Q: What does DLPNO-CCSD(T)/CBS//B3LYP-D4 plus ωB97M-V/SMD solvation give for the oxidative reaction between the HO2⁻ ion and the Si–H bond of SiH(SiH3)2–H (a molecular model of silicon) in aqueous medium (no further explicit waters, etchant at 1 mol/L, multistep oxidation) (remark: this method missed its lab check; in ωB97M-V/SMD it lies below a neighboring minimum, so is no barrier from that side; with so few waters the separated reactants lie too high, so the etchant seems too reactive)?
A: The relative Gibbs energy of TS1 (Si-O formation, 25 °C, separated reactants taken as zero) is 25.8 kJ mol⁻¹.

Task: estimate the PBEsol ΔSCF on HSE06+D3(BJ) geometries result for a Mo atom (bonded to 1 F at 2.20 Å and 5 S at 2.37 to 2.39 Å; bonded to the added F; 3.1 Å into the monolayer MoS2 from the other interface) at an S vacancy with added 2 F (charge 0; 0.8 Å into the monolayer MoS2 from the interface) in a stack of amorphous SiO2 on monolayer MoS2 (remark: atoms' shifts narrowly missed their lab check; one small model of the interface).
Answer: E_B(Mo 3d, with defect) − E_B(Mo 3d, same atom without defect) 0.35 eV, initial-state term of ΔE_B(Mo 3d) relative to the same atom in the defect-free model 0.43 eV and contribution of final-state screening to the molybdenum 3d XPS shift compared with the same atom without the defect -0.08 eV

Task: estimate the r2SCAN+rVV10 result for wurtzite ZnO with In on 8.33% of the cation sites and compensating vacancies on 4.17% of the cation sites (stress-free, one quasi-random Zn42In4O48 cell).
Answer: mass density 5.763 g/cc, effective polar phonon frequency for E ⊥ c 394 1/cm and effective polar phonon frequency for E ∥ c 313 1/cm

Q: What does PBEsol on HSE06 geometries give for the V_{O}-La_{Hf} associate in ordered Hf0.5Zr0.5O2 (Pc, monoclinic) (polar orthorhombic phase, Hf and Zr in alternate (001) planes, charge +2, spin 1/2, on the O site with 2 Hf and 1 Zr at a mean 2.11 Å, about C1 symmetry, nucleus: O with 2 Hf at 2.05 to 2.12 Å and 1 Zr at 2.16 Å, 2.68 Å from the atom with the most spin) (remark: the defect's images may have set the spin's place)?
A: The isotropic ¹⁷O hyperfine constant A_iso is -4.97 MHz, the anisotropic ¹⁷O hyperfine coupling constant b (A∥ = a + 2b) is -11.5 MHz, the oxygen-17 quadrupole coupling constant (QCC) is 0.71 MHz and the integrated spin magnetization in the atom's Voronoi volume is 0.073 electrons.

Q: What does r2SCAN on HSE06 geometries give for the V_{B}-Mg_{B} associate in zinc blende boron nitride (charge -1, spin 1/2, about C1 symmetry, nucleus: Mg with 4 N at 1.86 to 1.97 Å, part of the defect, 2.81 Å from the atom with the most spin) (remark: the ground state is unsure; the isotropic part lacks core polarization)?
A: The ²⁵Mg isotropic hyperfine coupling constant is -0.05 MHz and the ²⁵Mg axial hyperfine parameter b (A∥ = a + 2b) is -0.11 MHz.

Task: estimate the HSE06 on r2SCAN+rVV10 geometries result for the AbC AbC-stacked ZrSSe/SnS2 heterobilayer with ZrSSe on top, ordered Se-Zr-S from the bottom (sites lettered from the bottom, anions in capitals, strained to a common lattice) (remark: not checked against measurements).
Answer: calculated band gap E_g 1.25 eV

Task: estimate the PBEsol on r2SCAN geometries result for interstitial F (2.4 Å into the electrode from the electrode's outer plane; nearest its centre are F at 0.0 Å, Ti at 2.1 Å and Ti at 2.2 Å) in a stack of monoclinic ZrO2(010) sandwiched between TiN(001) electrodes with an excess of 5.5 O atoms/nm² (remark: atoms' shifts narrowly missed their lab check; one small model of the interface; includes a wider rearrangement of the stack; atoms move off their sites).
Answer: change in initial-state N 1s binding energy caused by the defect at one atom 3.1 Å from its centre -0.36 eV and change in initial-state Ti 2p binding energy caused by the defect at one atom 3.1 Å from its centre -0.62 eV

Q: What does PBEsol ΔSCF on r2SCAN+rVV10 geometries give for a surface Zr atom (bonded to 6 O, and to N of the adsorbate; 0.9 Å below the adsorbate-free surface's top heavy atom; one of 2 alike) beside intact adsorbed SiH(NMe2)3 on bare monoclinic ZrO2(-111) (coverage 0.75 per nm²) (remark: its lab check passed, but had no case like this; less sure, as electrons probably drifted into a level that the hole pulls down; less sure for a transition metal in a compound)?
A: The Zr 3d5/2 binding energy shift relative to the substrate peak is -0.27 eV.

Task: estimate the DD-RSH-CAM result for the C_{N} defect in ordered Ga0.125Al0.875N (Cm, monoclinic) (an ordered alloy, on the 2a site with 3 Al + 1 Ga neighbours at a mean 1.91 Å) (remark: this method missed its lab check).
Answer: E(+3/+1) - E_VBM 0.84 eV and E_CBM - E(+3/+1) 5.15 eV

Task: estimate the HSE06 on r2SCAN geometries result for Cu_i at the P core of the Lomer edge dislocation in gallium monophosphide (GaP) (F-43m, cubic) (Burgers vector 1/2⟨110⟩, line along ⟨110⟩, glide plane (001), core structure: 5/7 ring, one defect per 15.4 Å of line) (remark: the same calculation in r2SCAN missed its lab check in Si; may be much too strong, as the cell's other dislocations add to the shear; includes the potential of a charged line, which depends on the cell; the crystal between the cell's cores is strongly sheared).
Answer: defect–dislocation binding energy at E_F = E_V + 0.37 eV, positive for attraction 0.09 eV and defect–dislocation binding energy at E_F = E_V + 1.59 eV, positive for attraction 1.36 eV

Task: estimate the HSE06 on r2SCAN geometries result for Zn interstitial at the Al-core 30° Shockley partial dislocation in aluminium arsenide (AlAs) (F-43m, cubic) (Burgers vector 1/6⟨112⟩, line along ⟨110⟩, glide plane (111), core structure: glide set, with its core atoms paired along the line, one defect per 16.1 Å of line) (remark: the same calculation in r2SCAN missed its lab check in Si).
Answer: defect–dislocation binding energy for q = 0, positive for attraction 1.06 eV

Task: estimate the r2SCAN + transition-state theory result for interstitial H in amorphous In2O3 (in cells of 150 atoms) (150-atom sample no. 2) (remark: a learned potential made the glass; the activation energy is too high, to judge by measurements on In-Ga-Zn oxides).
Answer: Arrhenius E_a of defect diffusivity D, charge +1, 100–400 °C 1.41 eV and log10 D_0 (cm²/s), q = +1, 100–400 °C -1.7

Task: estimate the HSE06 result for Pca21 HfO2 with S replacing 3.12% of the anions (stress-free, Hf32O62S2 cell) (remark: not checked against measurements).
Answer: K_VRH 211 GPa and G_H 111 GPa

Q: What does LAK on r2SCAN geometries give for an In atom (bonded to 5 O at 2.09 to 2.32 Å) in amorphous InGaO_x (In/Ga = 1/2) (defect-free, quenched sample 5) (remark: such values missed their lab check, which had only other elements; a learned potential made the glass; the sign means little, as η is near 1)?
A: The QCC C_Q for In-115 is 196 MHz.

Q: What does rev-vdW-DF2 give for H2O on Mo(321) in the presence of preadsorbed Cp (2.4 × 10¹⁴ cm⁻²) (1.67 nm² cell) (remark: this method missed its lab check on clean surfaces; the layer has a lower arrangement that the search missed; the clean surface's cell may differ in width)?
A: The shift in adsorption energy vs. the clean surface (positive if weaker) is 0.25 eV.

Q: What does PBEsol give for trinickel aluminide (Ni3Al) (Pm-3m, cubic) (L12 structure, in shear on (111) along [11-2], other stresses relaxed) (remark: past the first instability in PBEsol)?
A: The minimum eigenvalue of the acoustic tensor at 14% shear strain is 14.2 GPa.

Q: What does HSE06-D3//r2SCAN+rVV10 give for SiH(NMe2)3 adsorbed on bare InP(110) (coverage 0.68 per nm², intact) (remark: the same calculation in r2SCAN+rVV10 missed its lab check)?
A: The adsorption energy E_ads (negative = exothermic) is -1.29 eV.

Q: What does HISS give for the Si_{Hf}-C_{O} associate in m-hafnium(IV) oxide (on the O site with 4 Hf neighbours at a mean 2.20 Å, net spin 0 μB at charge +2 and 1 μB at charge +1, in a metastable form at charge +2) (remark: it has rearranged away from the named sites; one charge is never the lowest (negative U); such values missed their lab check)?
A: The PL band width W(0 K) for electron capture by the +2 state is 0.57 eV.

Task: estimate the G0W0@r2SCAN + r2SCAN relaxation energies result for the Bi_{Y} defect in YAl3N4 (Cm, monoclinic) (an ordered alloy) (remark: spin-orbit coupling matters here, and is left out; the host's gap may be too narrow; not converged with the cell's size; not checked against measurements).
Answer: E(+2/+1) - E_VBM 1.67 eV and E(+1/0) - E_VBM 2.32 eV

Q: What does r2SCAN give for the O_{N}-B_{Si} associate in β-trisilicon tetranitride (on the N site with 3 Si neighbours at a mean 1.74 Å, net spin 1 μB at charge -1 and 0 μB at charge -2, in a metastable form at charge -1) (remark: one charge is never the lowest (negative U); the pair isn't bound at some charges; such values missed their lab check)?
A: The emission FWHM at 0 K for hole capture in charge state -2 is 0.77 eV.

Task: estimate the RPBE result for titanium diffusing along a symmetric Σ3 (111)[1-10] tilt boundary in FCC rhodium (remark: the same calculation in r2SCAN missed its lab check).
Answer: ΔE_seg (reference: most stable solute site in bulk Rh, negative = segregation favored) -0.08 eV

Q: What does r2SCAN give for Pd migration by the vacancy mechanism in Ti2N (P42/mnm) (on Ti's site, paired with a vacancy of Ti)?
A: The magnetic moment of Pd in the lowest-energy state is 0 μ_B, the relaxation volume in the lowest-energy state is -1.9 Å^3 and the shortest Pd-N distance in the lowest-energy state is 2.11 Å.

Task: estimate the r2SCAN+rVV10 result for a slab of hexagonal wurtzite ZnO(0001) in contact on both sides with the (0001) surface of short-circuited cobalt electrodes (8 cation planes thick, hcp Co strained to fit the film, abrupt single-domain model) (remark: not checked against measurements).
Answer: minimum in-plane principal strain applied to the electrode to match the film (positive for tension) -1.1 % and maximum in-plane principal strain applied to the electrode to match the film (positive for tension) -1.1 %

Task: estimate the binary-encounter-Bethe (BEB) theory on G0W0 levels//ωB97X-D3(BJ) result for gaseous PO2Br (name: bromodioxophosphorus) (remark: this method missed its lab check).
Answer: maximum of the total ionization cross section σ_ion(E) for electron collisions 9.09 Å²